DFT results

With r2SCAN+rVV10, we obtain for NbPt₃S₈ in P3̄m1 (ε_biax = +1.2% in the (0001) plane) a computed band gap of 0.00 eV.
Calculations on TiCoGe in P6̄2m (at 10 gigapascals) with DFT-LDA yield a density of states within about 0.2 eV of the Fermi level of 0.873 states/eV per atom and a largest spin moment on one atom of 0.000 μB.